Fe4OF7 [Cm]
functional: r2SCAN+U
me* (DOS): 25 m_e
effective density of states for electrons at T = 300 K: 3.2e+21 per cm³
energy difference from the first conduction band to the next with the same spin: 0.00 eV
energy separation to the opposite-spin conduction band minimum: 1.90 eV
m*_DOS,h: 28 m_e
hole effective density of states (Nv) at 300 K: 3.6e+21 per cm³

CdSb2S4 [C2/m]
functional: r2SCAN+rVV10
me* (DOS): 0.56 m_e
effective density of states for electrons at T = 300 K: 1e+19 per cm³
energy separation between the two lowest conduction bands: 0.88 eV
effective mass (holes): 1.2 m_e
m*_DOS,h: 3.4 m_e
hole effective density of states (Nv) at 300 K: 1.6e+20 per cm³

KMg2Cl5 [Cmcm]
functional: r²SCAN
me* (DOS): 0.43 m_e
effective density of states for electrons at T = 300 K: 7.1e+18 per cm³
energy separation between the two lowest conduction bands: 0.62 eV
effective mass (holes): 1.6 m_e
m*_DOS,h: 6.2 m_e
hole effective density of states (Nv) at 300 K: 3.8e+20 per cm³

RbCO2F [P21/m]
functional: r²SCAN
me* (DOS): 0.64 m_e
effective density of states for electrons at T = 300 K: 1.3e+19 per cm³
energy separation between the two lowest conduction bands: 1.03 eV
effective mass (holes): 9.8 m_e
m*_DOS,h: 12 m_e
hole effective density of states (Nv) at 300 K: 1e+21 per cm³

C8H14O4 [P1]
functional: r2SCAN+rVV10
me* (DOS): 7.7 m_e
effective density of states for electrons at T = 300 K: 5.3e+20 per cm³
energy separation between the two lowest conduction bands: 0.62 eV
effective mass (holes): 6.8 m_e
m*_DOS,h: 10 m_e
hole effective density of states (Nv) at 300 K: 8.1e+20 per cm³

C28H28N2NiO2S4 [P-1]
functional: r2SCAN+rVV10
me* (DOS): 5.7 m_e
effective density of states for electrons at T = 300 K: 3.4e+20 per cm³
energy difference from the first conduction band to the next with the same spin: 0.01 eV
energy separation to the opposite-spin conduction band minimum: 0.03 eV
effective mass (holes): 37 m_e
m*_DOS,h: 6.6 m_e

Ba3Sc2WO9 [P-3m1]
functional: r²SCAN
me* (DOS): 1.8 m_e
effective density of states for electrons at T = 300 K: 6e+19 per cm³
energy separation between the two lowest conduction bands: 0.06 eV
effective mass (holes): 2.3 m_e
m*_DOS,h: 2.9 m_e
hole effective density of states (Nv) at 300 K: 1.2e+20 per cm³

Rb2K3TcO6 [C2/m]
functional: r²SCAN
me* (DOS): 2.6 m_e
effective density of states for electrons at T = 300 K: 1e+20 per cm³
energy separation between the two lowest conduction bands: 0.11 eV
effective mass (holes): 11 m_e
m*_DOS,h: 20 m_e
hole effective density of states (Nv) at 300 K: 2.3e+21 per cm³

SrAl2SiO3N2 [P2_12_12_1]
functional: r²SCAN
me* (DOS): 0.40 m_e
effective density of states for electrons at T = 300 K: 6.3e+18 per cm³
energy separation between the two lowest conduction bands: 1.30 eV
effective mass (holes): 6.2 m_e
m*_DOS,h: 6.4 m_e
hole effective density of states (Nv) at 300 K: 4.1e+20 per cm³

Ba2Ni(BO3)2 [R-3m]
functional: r2SCAN+U
me* (DOS): 4.2 m_e
effective density of states for electrons at T = 300 K: 2.2e+20 per cm³
energy difference from the first conduction band to the next with the same spin: 0.19 eV
effective mass (holes): 1.9 m_e
m*_DOS,h: 2.2 m_e
hole effective density of states (Nv) at 300 K: 8e+19 per cm³

C21H15FO2 [P21]
functional: r2SCAN+rVV10
me* (DOS): 9.9 m_e
effective density of states for electrons at T = 300 K: 7.8e+20 per cm³
energy separation between the two lowest conduction bands: 0.00 eV
effective mass (holes): 13 m_e
m*_DOS,h: 14 m_e
hole effective density of states (Nv) at 300 K: 1.3e+21 per cm³

C10H6Br4Cl2HgN2 [P-4b2]
functional: r2SCAN+rVV10
me* (DOS): 2.1 m_e
effective density of states for electrons at T = 300 K: 7.4e+19 per cm³
energy separation between the two lowest conduction bands: 0.04 eV
effective mass (holes): 7.1 m_e
m*_DOS,h: 10 m_e
hole effective density of states (Nv) at 300 K: 8.3e+20 per cm³

Ca4V2O9 [P-3c1]
functional: r²SCAN
me* (DOS): 24 m_e
effective density of states for electrons at T = 300 K: 2.9e+21 per cm³
energy separation between the two lowest conduction bands: 0.00 eV
effective mass (holes): 28 m_e
m*_DOS,h: 17 m_e
hole effective density of states (Nv) at 300 K: 1.7e+21 per cm³

KAgZrF6 [P312]
functional: r²SCAN
me* (DOS): 0.75 m_e
effective density of states for electrons at T = 300 K: 1.6e+19 per cm³
energy separation between the two lowest conduction bands: 1.22 eV
m*_DOS,h: 43 m_e
hole effective density of states (Nv) at 300 K: 7.1e+21 per cm³
splitting of the top two valence bands: 0.00 eV

dimanganese trioxide [P-1]
functional: r2SCAN+U
me* (DOS): 3.3 m_e
effective density of states for electrons at T = 300 K: 1.5e+20 per cm³
energy difference from the first conduction band to the next with the same spin: 0.16 eV
effective mass (holes): 2.1 m_e
m*_DOS,h: 4.1 m_e
hole effective density of states (Nv) at 300 K: 2.1e+20 per cm³

W4O4(PO4)5 [Cc]
functional: r2SCAN+U
me* (DOS): 11 m_e
effective density of states for electrons at T = 300 K: 8.8e+20 per cm³
energy difference from the first conduction band to the next with the same spin: 0.00 eV
energy separation to the opposite-spin conduction band minimum: 0.02 eV
effective mass (holes): 38 m_e
m*_DOS,h: 12 m_e

InSnVBr6 [P312]
functional: r2SCAN+U+rVV10
me* (DOS): 4.1 m_e
effective density of states for electrons at T = 300 K: 2.1e+20 per cm³
energy difference from the first conduction band to the next with the same spin: 2.22 eV
effective mass (holes): 1.1 m_e
m*_DOS,h: 1.0 m_e
hole effective density of states (Nv) at 300 K: 2.6e+19 per cm³

Sr6Bi2SbP [P2_1/c]
functional: r2SCAN+rVV10
me* (DOS): 0.16 m_e
effective density of states for electrons at T = 300 K: 1.6e+18 per cm³
energy separation between the two lowest conduction bands: 0.41 eV
effective mass (holes): 1.7 m_e
m*_DOS,h: 1.7 m_e
hole effective density of states (Nv) at 300 K: 5.5e+19 per cm³

TiSnF6 [C2/m]
functional: r²SCAN
me* (DOS): 5.9 m_e
effective density of states for electrons at T = 300 K: 3.6e+20 per cm³
energy separation between the two lowest conduction bands: 0.00 eV
effective mass (holes): 0.94 m_e
m*_DOS,h: 1.6 m_e
hole effective density of states (Nv) at 300 K: 5.1e+19 per cm³

Am2Zr2O7 [Fd-3m]
functional: r²SCAN
me* (DOS): 5.0 m_e
effective density of states for electrons at T = 300 K: 2.8e+20 per cm³
energy difference from the first conduction band to the next with the same spin: 0.04 eV
energy separation to the opposite-spin conduction band minimum: 1.16 eV
effective mass (holes): 5.2 m_e
m*_DOS,h: 7.6 m_e

marcasite-type FeP2 [Pnnm]
functional: r²SCAN
me* (DOS): 2.2 m_e
effective density of states for electrons at T = 300 K: 8.1e+19 per cm³
energy separation between the two lowest conduction bands: 0.30 eV
effective mass (holes): 2.2 m_e
m*_DOS,h: 6.0 m_e
hole effective density of states (Nv) at 300 K: 3.7e+20 per cm³

Ra2UPuO6 [Fm-3m]
functional: r2SCAN+U
me* (DOS): 1.8 m_e
effective density of states for electrons at T = 300 K: 6e+19 per cm³
energy difference from the first conduction band to the next with the same spin: 0.00 eV
energy separation to the opposite-spin conduction band minimum: 0.68 eV
m*_DOS,h: 30 m_e
hole effective density of states (Nv) at 300 K: 4.1e+21 per cm³

Tl3Ce2PuS6 [C2/m]
functional: r2SCAN+rVV10
me* (DOS): 7.2 m_e
effective density of states for electrons at T = 300 K: 4.8e+20 per cm³
energy difference from the first conduction band to the next with the same spin: 0.03 eV
energy separation to the opposite-spin conduction band minimum: 0.80 eV
m*_DOS,h: 14 m_e
hole effective density of states (Nv) at 300 K: 1.3e+21 per cm³

Sc2O2S [P-3m1]
functional: r²SCAN
me* (DOS): 1.3 m_e
effective density of states for electrons at T = 300 K: 3.8e+19 per cm³
energy separation between the two lowest conduction bands: 1.32 eV
effective mass (holes): 0.83 m_e
m*_DOS,h: 2.7 m_e
hole effective density of states (Nv) at 300 K: 1.1e+20 per cm³

Rb2KPaS4 [P2/m]
functional: r2SCAN+rVV10
me* (DOS): 17 m_e
effective density of states for electrons at T = 300 K: 1.7e+21 per cm³
energy separation between the two lowest conduction bands: 0.01 eV
effective mass (holes): 1.4 m_e
m*_DOS,h: 1.4 m_e
hole effective density of states (Nv) at 300 K: 4e+19 per cm³

AgPdAs2O7 [C2]
functional: r²SCAN
me* (DOS): 4.9 m_e
effective density of states for electrons at T = 300 K: 2.8e+20 per cm³
energy difference from the first conduction band to the next with the same spin: 0.39 eV
effective mass (holes): 4.2 m_e
m*_DOS,h: 6.4 m_e
hole effective density of states (Nv) at 300 K: 4e+20 per cm³

C8H8ClNO2 [P2_1]
functional: r2SCAN+rVV10
me* (DOS): 8.2 m_e
effective density of states for electrons at T = 300 K: 5.9e+20 per cm³
energy separation between the two lowest conduction bands: 0.00 eV
effective mass (holes): 17 m_e
m*_DOS,h: 14 m_e
hole effective density of states (Nv) at 300 K: 1.4e+21 per cm³

RbAgAuCl6 [P1]
functional: r2SCAN+rVV10
me* (DOS): 6.4 m_e
effective density of states for electrons at T = 300 K: 4e+20 per cm³
energy difference from the first conduction band to the next with the same spin: 0.61 eV
effective mass (holes): 15 m_e
m*_DOS,h: 13 m_e
hole effective density of states (Nv) at 300 K: 1.1e+21 per cm³

CsMnF4 [P4/n]
functional: r2SCAN+U
me* (DOS): 6.5 m_e
effective density of states for electrons at T = 300 K: 4.1e+20 per cm³
energy difference from the first conduction band to the next with the same spin: 0.00 eV
energy separation to the opposite-spin conduction band minimum: 1.78 eV
effective mass (holes): 4.1 m_e
m*_DOS,h: 4.2 m_e

Cs2NdTbS4 [P-3m1]
functional: r2SCAN+rVV10
me* (DOS): 1.3 m_e
effective density of states for electrons at T = 300 K: 3.6e+19 per cm³
energy separation between the two lowest conduction bands: 0.34 eV
effective mass (holes): 1.5 m_e
m*_DOS,h: 3.9 m_e
hole effective density of states (Nv) at 300 K: 1.9e+20 per cm³

LiErF4 [I41/a]
functional: r²SCAN
me* (DOS): 0.59 m_e
effective density of states for electrons at T = 300 K: 1.1e+19 per cm³
energy separation between the two lowest conduction bands: 0.53 eV
effective mass (holes): 9.6 m_e
m*_DOS,h: 21 m_e
hole effective density of states (Nv) at 300 K: 2.5e+21 per cm³

Ba2Ag2ThSe5 [C2/m]
functional: r2SCAN+rVV10
me* (DOS): 0.62 m_e
effective density of states for electrons at T = 300 K: 1.2e+19 per cm³
energy separation between the two lowest conduction bands: 0.92 eV
effective mass (holes): 0.76 m_e
m*_DOS,h: 0.89 m_e
hole effective density of states (Nv) at 300 K: 2.1e+19 per cm³